Calculated properties

ordered Mg₀.₅Zn₀.₅Se in R3̄m by PW91 => elastic constant C11 104.7 GPa, elastic constant C12 55.91 GPa, elastic constant C13 37.10 GPa, elastic constant C33 123.5 GPa, elastic constant C44 13.40 GPa
InAlSi in F-43m by PET-OMat-S (machine-learned potential) => elastic constant C11 31.25 GPa, elastic constant C12 47.16 GPa, elastic constant C44 -20.99 GPa
CNNbRu in R3m by PET-OMat-S (machine-learned potential) => elastic constant C11 496.1 GPa, elastic constant C12 211.9 GPa, elastic constant C13 136.9 GPa, elastic constant C33 217.3 GPa, elastic constant C44 -20.82 GPa
As₂CSr in R3̄m by PET-OMat-S (machine-learned potential) => elastic constant C11 27.38 GPa, elastic constant C12 18.68 GPa, elastic constant C13 21.04 GPa, elastic constant C33 36.80 GPa, elastic constant C44 0.64 GPa
B₂SiTa in R3̄m by PBEsol (remark: doubtful: the cell is unstable against strain in DFT) => elastic constant C11 370.7 GPa, elastic constant C12 119.2 GPa, elastic constant C13 153.6 GPa, elastic constant C33 240.9 GPa, elastic constant C44 -101.1 GPa
LiN₃ (lithium azide) in R3̄m by SevenNet-l3i5 (machine-learned potential) (remark: doubtful: the cell is unstable against strain in DFT) => elastic constant C11 46.80 GPa, elastic constant C12 16.15 GPa, elastic constant C13 17.55 GPa, elastic constant C33 140.4 GPa, elastic constant C44 1.24 GPa
AgAlRuTa in I4̄m2 by PBEsol (remark: doubtful: the cell is unstable against strain in DFT) => elastic constant C11 219.0 GPa, elastic constant C12 235.9 GPa, elastic constant C13 154.2 GPa, elastic constant C33 229.3 GPa, elastic constant C44 45.96 GPa
Ba₂N (dibarium nitride) in R3̄m by PET-OMAD-S (machine-learned potential) => elastic constant C11 43.42 GPa, elastic constant C12 18.12 GPa, elastic constant C13 0.04 GPa, elastic constant C33 -0.08 GPa, elastic constant C44 -0.05 GPa
NaAsCO in R3m by PBEsol (remark: doubtful: the cell is unstable against strain in DFT) => elastic constant C11 8.56 GPa, elastic constant C12 20.13 GPa, elastic constant C13 0.26 GPa, elastic constant C33 4.12 GPa, elastic constant C44 -5.50 GPa
GaSbBP3 in P3m1 by PET-OMAD-S (machine-learned potential) (remark: doubtful: the cell is unstable against strain in DFT) => elastic constant C11 105.2 GPa, elastic constant C12 33.74 GPa, elastic constant C13 31.95 GPa, elastic constant C33 86.41 GPa, elastic constant C44 -21.92 GPa
CaSnN2 in R-3m by PBEsol (remark: doubtful: the cell is unstable against strain in DFT) => elastic constant C11 86.76 GPa, elastic constant C12 32.98 GPa, elastic constant C13 41.37 GPa, elastic constant C33 209.3 GPa, elastic constant C44 -18.27 GPa
Cu₂NbTi in P6̄m2 by PBEsol (remark: doubtful: the cell is unstable against strain in DFT) => elastic constant C11 133.5 GPa, elastic constant C12 194.5 GPa, elastic constant C13 94.72 GPa, elastic constant C33 260.9 GPa, elastic constant C44 48.63 GPa
NbW3 in Pm-3m by PBE (remark: doubtful: the cell is unstable against strain in DFT) => elastic constant C11 -32.44 GPa, elastic constant C12 390.2 GPa, elastic constant C44 -172.1 GPa
SrSn2Sb2 in P-3m1 by PET-MAD-S 1.6 (machine-learned potential) => elastic constant C11 45.87 GPa, elastic constant C12 52.95 GPa, elastic constant C13 17.67 GPa, elastic constant C33 55.00 GPa, elastic constant C44 14.95 GPa
IrRuSi₂ in P4/mmm by PET-OMat-S (machine-learned potential) (remark: doubtful: the cell is unstable against strain in DFT) => elastic constant C11 246.0 GPa, elastic constant C12 306.3 GPa, elastic constant C13 174.6 GPa, elastic constant C33 371.4 GPa, elastic constant C44 68.89 GPa
IrAgCu2 in I-4m2 by MACE-MPA-0 (machine-learned potential) => elastic constant C11 150.0 GPa, elastic constant C12 163.3 GPa, elastic constant C13 125.4 GPa, elastic constant C33 201.9 GPa, elastic constant C44 57.91 GPa